First-principles data

Calculations on the gas-phase ligand-exchange reaction TiCl4 + Zn(C2H5)2 → Ti(C2H5)Cl3 + Zn(C2H5)Cl with CCSD(T)//ωB97X-D3(BJ) (remark: not checked against measurements) yield a ΔHr(T = 298 K) of -17.5 kJ mol⁻¹.
With PBE0-D3(BJ), we obtain for the gas-phase reaction InMe2(dmp) + H2O → InMe2(OH) + NMe2Pr (dmp: 3-dimethylaminopropyl) (remark: not checked against measurements) a 298 K reaction enthalpy of -1.5 kJ mol⁻¹ and a ΔrS(298 K, 1 bar) of 57 J/(mol K).
With PW6B95-D3(BJ)//ωB97X-D3(BJ), we obtain for the gas-phase ligand-exchange reaction ZrF4 + AlH3 → ZrHF3 + AlH2F (remark: not checked against measurements) a ΔHr(T = 298 K) of 32.0 kJ mol⁻¹.
Calculations on the gas-phase reaction In(NEt2)3 + NH3 → In(NH2)(NEt2)2 + HNEt2 with ωB97M(2)//PBE0-D3(BJ) (remark: not checked against measurements) yield a 298 K reaction enthalpy of -0.4 kJ mol⁻¹.
Calculations on the gas-phase oxidative addition Ir(MeCp) + Si2H6 → Ir(MeCp)(SiH3)2 with CCSD(T)//ωB97X-D3(BJ) (remark: the same calculation in ωB97M-V missed its lab check on transition metals' reaction enthalpies; strong spin-orbit coupling is left out) yield a ΔHr(T = 298 K) of -365.3 kJ mol⁻¹.
With PBE0-D3(BJ)//ωB97X-D3(BJ), we obtain for the gas-phase oxidative addition Mo(CO)5 + HCl → MoHCl(CO)5 (remark: the same calculation in ωB97M-V missed its lab check on transition metals' reaction enthalpies) a ΔHr(T = 298 K) of -61.2 kJ mol⁻¹.
With PBE0-D3(BJ)//ωB97X-D3(BJ), we obtain for the gas-phase oxidative addition Ru(C2H5)Cp(CO) + H2O → RuH(C2H5)Cp(OH)(CO) (remark: the same calculation in ωB97M-V missed its lab check on transition metals' reaction enthalpies; a species has a lower, rearranged form) a ΔHr(T = 298 K) of 72.8 kJ mol⁻¹.
Calculations on the gas-phase reaction CH3CH2OH + SiH(OSiH3)3 → H2 + Si(OSiH3)3(OCH2CH3) (second reactant: a molecular model of a hydride; surface modeled: silica) with PBE0-D3(BJ)//ωB97X-D3(BJ) (remark: not checked against measurements) yield a ΔHr(T = 298 K) of -106.6 kJ mol⁻¹.
Calculations on the gas-phase reaction Ru(dmpd)2 + Si(NH2)4 → Ru(NHSi(NH2)3)(dmpd) + Hdmpd (second reactant: a molecular model of an amino group; surface modeled: silicon nitride; Hdmpd: 2,4-dimethyl-1,3-pentadiene, dmpd: 2,4-dimethylpentadienyl) with PW6B95-D3(BJ)//ωB97X-D3(BJ) (remark: not checked against measurements; the new group bends back onto the metal, which a surface may not allow) yield a ΔHr(T = 298 K) of 87.5 kJ mol⁻¹.
Calculations on the gas-phase reaction NiBr2 + SiH4 → NiHBr + SiH3Br with ωB97M(2)//PBE0-D3(BJ) (remark: not checked against measurements; the program warned about an electronic state) yield a 298 K reaction enthalpy of 85.9 kJ mol⁻¹.
With ωB97M-V//ωB97X-D3(BJ), we obtain for the gas-phase protolysis MoCl4 + N2H4 → Mo(NH2NH)Cl3 + HCl (remark: this method missed its lab check on transition metals' reaction enthalpies) a ΔHr(T = 298 K) of -15.6 kJ mol⁻¹, a Gibbs free energy of reaction at 100 °C and 1 bar of -13.4 kJ mol⁻¹, a Gibbs free energy of reaction at 200 °C and 1 bar of -13.3 kJ mol⁻¹, a Gibbs free energy of reaction at 300 °C and 1 bar of -13.5 kJ mol⁻¹ and a Gibbs free energy of reaction at 400 °C and 1 bar of -14.0 kJ mol⁻¹.
Calculations on the gas-phase ligand-exchange reaction MoO2Br2 + AlH(CH3)2 → MoH(O)2Br + Al(CH3)2Br with CCSD(T)//ωB97X-D3(BJ) (remark: not checked against measurements) yield a ΔHr(T = 298 K) of -35.4 kJ mol⁻¹.